First-principles data

TiN(100) (clean surface), reaction Mo(MeCp)(CO)2(NO) → O* + C8H7MoNO2* (Mo(MeCp)(CO)2(NO) = dicarbonyl(methylcyclopentadienyl)(nitrosyl)molybdenum) at a full inhibitor layer of acetylacetone (enol) (bound by Hacac → C5H7O2* + ½ H2; 3.4 per nm²), 1.78 nm² cell, gas at 10 Pa
functional: transition-state theory on optB88-vdW//r2SCAN+rVV10
remark: not checked against measurements; a product has no bond to the surface, and might desorb; its electronic state is in doubt; with estimated vibrations
log10 of the reverse rate constant in s⁻¹ at 250 °C: -10.0

bare W(110) slab, reaction Ru(acac)2(CO)2 → Ru(acac)(CO)2* + acac* (Ru(acac)2(CO)2 = bis(acetylacetonato)dicarbonylruthenium), 1.48 nm² cell, gas at 10 Pa
functional: transition-state theory on rev-vdW-DF2//r2SCAN+rVV10
remark: this method missed its lab check on sticking probabilities; crowded by its periodic images; the saddle covers only part of the step
log10 of the reverse rate constant in s⁻¹ at 250 °C: 12.3

bare Mo(110), reaction MoCl5 → MoCl4* + Cl* at a full inhibitor layer of imidazole (bound by imidazole → C3H3N2* + ½ H2; 5.9 per nm²), 1.54 nm² cell, gas at 10 Pa
functional: transition-state theory on rev-vdW-DF2//r2SCAN+rVV10
remark: not checked against measurements; each molecule is taken to wait as the bound ion; with estimated vibrations
log10 of the reverse rate constant in s⁻¹ at 400 °C: 3.3

bare Cu(111) slab, reaction Hf(NMe2)4 → C8H23HfN4* + H* (by C-H scission; Hf(NMe2)4 = tetrakis(dimethylamido)hafnium) at a full inhibitor layer of diethyl sulfide (bound by Et2S → C4H9S* + ½ H2; 2.7 per nm²), 1.48 nm² cell, gas at 10 Pa
functional: transition-state theory on rev-vdW-DF2//r2SCAN+rVV10
remark: not checked against measurements; a product has no bond to the surface, and might desorb; the inhibitors move aside, over an unknown barrier; with estimated vibrations
log10 of the reverse rate constant in s⁻¹ at 250 °C: 10.6

amorphous SiO2 with 4.1 OH per nm², reaction [C2F3O2]* + Ru(EtCp)2 → EtCp* + [C2F3O2]Ru(EtCp) (Ru(EtCp)2 = bis(ethylcyclopentadienyl)ruthenium) at a full inhibitor layer of CF3COOH (bound by CF3COOH + OH* → C2O2F3* + H2O; 3.4 per nm²), 1.45 nm² cell, gas at 10 Pa
functional: transition-state theory on r2SCAN+rVV10
remark: not checked against measurements; from a constrained structure, not a true saddle; one patch of a glass that a learned potential made; the slab has a lower form; with estimated vibrations
log10 of the reverse rate constant in s⁻¹ at 250 °C: 6.5
log10 of the reaction probability at 250 °C: -33.4

bare noncrystalline HfO2, reaction Hf(NMe2)4 → Hf(NMe2)3* + NMe2* (Hf(NMe2)4 = tetrakis(dimethylamido)hafnium), 1.19 nm² cell, gas at 10 Pa
functional: transition-state theory on HSE06-D3(BJ)//r2SCAN+rVV10
remark: r2SCAN+rVV10 missed its lab check on sticking probabilities; one patch of a glass that a learned potential made; other bonds change too
log10 of the reverse rate constant in s⁻¹ at 250 °C: 2.1
log10 of the reaction probability at 250 °C: 0.0

amorphous Al2O3 surface with an OH density of 7.2 nm⁻², reaction O-[C3H9Si]* + Mo(NtBu)2(NMe2)2 → O-Mo(NtBu)2(NMe2)* + [C3H9Si]NMe2 (Mo(NtBu)2(NMe2)2 = bis(tert-butylimido)bis(dimethylamido)molybdenum) at a full inhibitor layer of (dimethylamino)trimethylsilane (bound by SiMe3(NMe2) + H* → SiC3H9* + C2H7N; 2.7 per nm²), 1.11 nm² cell, gas at 10 Pa
functional: transition-state theory on HSE06-D3(BJ)//r2SCAN+rVV10
remark: not checked against measurements; one patch of a glass that a learned potential made; the slab has a lower form; with estimated vibrations
log10 of the reverse rate constant in s⁻¹ at 250 °C: 4.4
log10 of the reaction probability at 250 °C: -24.4

bare Ru(0001), reaction [C5H7O2]* + MoCl5 → Cl* + [C5H7O2]MoCl4* at a full inhibitor layer of acetylacetone (enol) (bound by Hacac → C5H7O2* + ½ H2; 2.5 per nm²), 1.57 nm² cell, gas at 10 Pa
functional: transition-state theory on r2SCAN+rVV10
remark: not checked against measurements; from a constrained structure, not a true saddle; the top may be a constrained point on the way into the layer; with estimated vibrations
log10 of the reverse rate constant in s⁻¹ at 400 °C: 2.6